[r2SCAN+rVV10] CaPbSe2 (P4/mmm, #123): ρ_calc = 6.09 g cm⁻³, decomposition energy (negative if stable) = 16 meV per atom, atomization energy per atom = 4.17 eV atom⁻¹
[r2SCAN+rVV10] Pb3O2Br2 (Pnma, #62): ρ_calc = 7.68 g cm⁻³, decomposition energy (negative if stable) = -21 meV per atom, atomization energy per atom = 3.83 eV atom⁻¹
[r2SCAN] Co2Pt3 (I4/mmm, #139): ρ_calc = 16.98 g cm⁻³, decomposition energy (negative if stable) = 3 meV per atom, atomization energy per atom = 5.44 eV atom⁻¹, total DOS at the Fermi energy = 0.68 per eV per atom
[r2SCAN] ZnBiSb (P41212, #92): ρ_calc = 6.60 g cm⁻³, decomposition energy (negative if stable) = 53 meV per atom, atomization energy per atom = 2.10 eV atom⁻¹